Computed values

Q: What does GGA-PBEsol give for FeSeS (P2$_{1}$2$_{1}$2) (2 + 2 superlattice)?
A: The mean electron mass is 1.39 m_e.

Q: What does SevenNet-l3i5 (machine-learned potential) give for SnSiO$_{4}$ (F-43m)?
A: The volume is 22.8 Å³/atom.

Q: What does MACE-MPA-0 (machine-learned potential) give for Sn$_{2}$ZrRuO$_{6}$ (R3m)?
A: The volume is 14.1 Å³/atom.

Task: estimate the PBE+D3(BJ) result for a nanosheet of BiSbSe$_{2}$Te.
Answer: lattice constant a 4.135 Å, mean distance to the nearest neighbour 2.896 Å and height between the outermost atoms 7.250 Å

Q: What does GGA-PBEsol give for Ba$_{2}$ZrTiO$_{6}$ (Pmm2)?
A: The volume is 13.7 Å³/atom.

Task: estimate the r2SCAN+rVV10 result for a nanosheet of PtSSe (remark: doubtful).
Answer: ionization energy 6.64 eV

Task: estimate the PET-MAD-S 1.6+D3(BJ) (machine-learned potential) result for a sheet of InSe.
Answer: energy of formation -0.61 eV/atom

Task: estimate the rev-vdW-DF2 result for Sn2Ge2TeSSe2 (Pm) (3 + 3 superlattice).
Answer: density 5.591 g/cm³, mean distance to the nearest neighbour 2.671 Å, lattice constant a 4.542 Å, lattice constant b 4.049 Å, lattice constant c 33.92 Å and β of the conventional cell 90.08 °

Q: What does PBE+D3(BJ) give for a nanosheet of In$_{2}$SeS (two layers, turned 180°, Se over S)?
A: The lattice constant a is 3.945 Å, the mean distance to the nearest neighbour is 2.598 Å, the height between the outermost atoms is 14.23 Å and the spacing of the two layers' centres is 8.938 Å.

Task: estimate the PW91 result for BaLaAl$_{4}$ (P6/mmm).
Answer: density of states within about 0.4 eV of the Fermi level 0.671 states/eV per atom

Task: estimate the GGA-PBEsol result for KNaAu2 (P4/mmm) (remark: doubtful).
Answer: density of states within about 0.4 eV of the Fermi level 0.162 states/eV per atom

Task: estimate the GGA-PBE result for ZrWN$_{2}$ (P-3m1).
Answer: volume 11.2 Å³/atom